Computed values

Within HSE06, La2CuO4 (space group Cmce) is found to have a calculated band-gap energy of 3.26 eV.
tetragonal K2Cu4Co2S5 (space group I4/mmm, No. 139) (double counting: fixed, bands: r2scan, kelvin: 600) was studied in r²SCAN+DMFT at 600 K with a fixed double counting, paramagnetic, where its gap in the paramagnetic DMFT spectral function equals 0.0 eV.
Within r2SCAN, the tetragonal Cr4TcMn5H10(210) surface (space group P4/m, No. 83) is found to have a workfunction of 3.96 eV.
Within r2SCAN, trigonal CaLa3Mg5 (space group P-3m1, No. 164) is found to have a cell volume per atom of 30.4 Å3/atom.